Computed values

With r2SCAN+rVV10, we obtain for the band of the N-H stretch of weakly hydrogen-bonded NH bonded to two Si (one mode per cell) at the reacting site after the step N-H* + SiH3(NiPr2) → N-SiH3* + HNiPr2 on β-Si3N4(0001) with 6.0 NH2 and 6.0 NH per nm² (1.5 nm² cell) (remark: such values missed their lab check in r2SCAN+rVV10; the product may have lower forms; rough for a hydrogen-bonded group) an anharmonic wavenumber (Morse estimate) of 3302 cm-1.